DFT results

Formula, Case, Theory, Remark, Longitudinal sound speed along c at open circuit [km/s]
Cd-doped wurtzite ZnO with Cd on 25% of cation sites, "(0001)-oriented film at -3% biaxial strain, single Zn₃₆Cd₁₂O₄₈ special quasirandom structure", r2SCAN, not checked against measurements, 6.39